DFT results

Calculations on thermal ALD of Ru on Ru(0001) from [RuCl2(CO)3]2, then O2, then H2 (doses: 10 Pa for 2 s then 100 Pa for 10 s then 100 Pa for 10 s, with 5 s purges) with a mean-field microkinetic model on RPBE//rev-vdW-DF2 (worse than guessing on published processes) (remark: this model missed its lab check; the model has no sink for the precursor's carbon, so any that stays limits growth) yield an ALD window start temperature (temperature scan 50 to 400 °C) of 200 °C.
Calculations on RhCp(CO)2 + H2 thermal ALD of Rh on an Rh(211) substrate (doses: 10 Pa for 2 s then 100 Pa for 10 s, with 5 s purges) with a mean-field microkinetic model on RPBE//rev-vdW-DF2 (worse than guessing on published processes) (remark: this model missed its lab check; every site acts as a step edge in the model; the precursor already loosens a ligand as it lands; the model has no sink for the precursor's carbon, so any that stays limits growth; the window has gaps) yield an ALD window start temperature (temperature scan 50 to 400 °C) of 50 °C.